orthorhombic ordered FeGa0.25Al0.75 (Pmmm), (112) surface plane, slab: large by r2SCAN meta-GGA -> DFT-r2SCAN adsorption energy of atomic nitrogen -0.13 eV, DFT-r2SCAN adsorption energy of atomic oxygen -1.20 eV, r²SCAN adsorption energy difference ΔE_N* − ΔE_O* 1.074 eV
rhombohedral Ca4CoO6 (R-3c) by HSE06 hybrid DFT -> computed direct gap Eg^dir 3.04 eV